## Ga5N3As2 (C2)
r2SCAN+D3(BJ) results
remark: doubtful: it includes the strain energy of another functional's geometry
ΔHf: -0.4 eV atom⁻¹

## Hf2C (R-3m)
mBEEF results
remark: doubtful: it includes the strain energy of another functional's geometry
ΔHf: -0.7 eV atom⁻¹

## Ru2CuAl3 (Pmma)
HSE06 results
remark: doubtful: it includes the strain energy of another functional's geometry
ΔHf: -0.7 eV atom⁻¹

## ZrSnSSe3 (Pm)
rev-vdW-DF2 results
ΔHf: -0.9 eV atom⁻¹